{"formula": "extra oxygen atom in an interstitial position near the SiO2/SiC(11-20) boundary (4H polytype)", "case": "1.1 Å into the 4H-SiC from interface 2, bonded to 2 Si at charge 0, bonded to 2 Si at charge -2", "xc": "HISS", "remark": "one site in one model; its rebonding leaves an atom further out short of a bond; the defect moves or rebonds away from this site; not converged with the cell's size; its depth differs with its charge; the same calculation in HSE06 missed its lab check", "effective correlation energy U_eff at charge state -1 [eV]": 0.84}
{"formula": "tetragonal PbZr0.5Ti0.5O3(001) thin film (space group P4mm) with gold (001) top and bottom electrodes shorted together", "case": "16 cation planes thick, ending in (Zr,Ti)O2 below and PbO above, ordered alloy, fcc Au strained to fit the film, abrupt single-domain model, at the top electrode", "xc": "LDA on r²SCAN+rVV10 geometries", "remark": "the same calculation in r2SCAN+rVV10 missed its lab check; sensitive to the k-mesh; includes any change in the interface's bonding", "n-type Schottky barrier for P away from the electrode relative to P toward it [eV]": 1.34}